- NiVSb<sub>2</sub> (P6<sub>3</sub>/mmc): r2SCAN bulk modulus B 120 GPa
- GeSi<sub>4</sub>C<sub>2</sub> (R3m), +0.5% isotropic strain within the (0001) plane: rev-vdW-DF2 density of electronic states g(E) within roughly 0.4 eV on either side of the Fermi level 0.165 states/eV per atom
- NiCu4Al2 (I4mm): optB86b-vdW (remark: doubtful: the cells may differ in a second way, such as a distortion that only some of them made, so their differences needn't come from the stated change) density of electronic states g(E) within roughly 0.2 eV on either side of the Fermi level 0.383 states/eV per atom
- MnFeCoNi<sub>5</sub> (P4/mmm): r2SCAN net magnetization 1.45 μB per atom
- Mg<sub>2</sub>SnSiN<sub>4</sub> (I-42m), +1% axial strain in the [001] direction: PBEsol median energy of optical transitions 6.749 eV, energy relative to the unstrained structure 0.595 meV per atom, uniaxial stress (+ tensile, − compressive) 1.669 GPa
- CdPb<sub>3</sub>SSe<sub>3</sub> (Amm2), ordered variant in Pm: PBEsol V/N 26.2 Å³ per atom
- C<sub>14</sub>H<sub>12</sub>N<sub>2</sub>O<sub>4</sub> (P-1), (001) in-plane biaxial strain of +1.6%, no out-of-plane cell relaxation: rVV10 m<sub>h</sub>* (harmonic average over directions) 3.713 mₑ, energy relative to the unstrained structure 0.797 meV per atom, mean in-plane normal stress in the tension-positive convention 0.833 GPa
- MoPtCo (Cmmm): SevenNet-l3i5 (machine-learned potential) V/N 14.0 Å³ per atom
- YFe<sub>2</sub>Sn<sub>2</sub> (I4/mmm): r2SCAN net magnetization 1.11 μB per atom
- Ca<sub>4</sub>Hf<sub>3</sub>O<sub>10</sub> (I4/mmm), constrained to the Sr<sub>4</sub>Hf<sub>3</sub>O<sub>10</sub> lattice: r2SCAN m<sub>h</sub>* (harmonic average over directions) 1.402 mₑ
- TiIn<sub>2</sub>AlO<sub>6</sub> (R3), +1% isotropic strain within the (0001) plane: r2SCAN V/N 11.1 Å³ per atom
- Pt8Pb (I4/mmm): r2SCAN density of electronic states g(E) within roughly 0.2 eV on either side of the Fermi level 1.064 states/eV per atom